Simulation summary

Task: estimate the PBEsol on r2SCAN+rVV10 geometries result for an unsupported (100) nanosheet comprising 6 cationic layers of antipolar Pbca-HfO2 (hkl in the 10.0 × 5.2 × 5.0 Å cell setting, 1 H2O/26 Å² adsorbed on each face) (remark: not checked against measurements).
Answer: energy relative to the bulk monoclinic (P21/c) phase and free H2O at 0 K 256.2 meV per cation and energy of the crystal that it was cut from relative to the bulk monoclinic (P21/c) phase 42.3 meV per cation

Q: What does LDA on r2SCAN+rVV10 geometries give for a freestanding Hf0.5Zr0.5O2 membrane with (001) faces and 6 cation layers, derived from the monoclinic P21/c polymorph (alternating planes of hafnium and zirconium, uptake of 3 H2O per 27 Å² cell on each face) (remark: not checked against measurements)?
A: The energy relative to the bulk monoclinic (P21/c) phase and free H2O at 0 K is -283.6 meV per cation and the energy of the crystal that it was cut from relative to the bulk monoclinic (P21/c) phase is 0.3 meV per cation.

Q: What does r2SCAN on r2SCAN+rVV10 geometries give for a free-standing ZrO2 slab (parent phase: tetragonal P42/nmc, orientation: (110), cation layers: 4) (hkl in the 3.6 × 3.6 × 5.2 Å cell setting, 2 H2O/26 Å² adsorbed on each face) (remark: not checked against measurements)?
A: The energy relative to the bulk monoclinic (P21/c) phase and free H2O at 0 K is -26.0 meV per cation and the energy of the crystal that it was cut from relative to the bulk monoclinic (P21/c) phase is 79.8 meV per cation.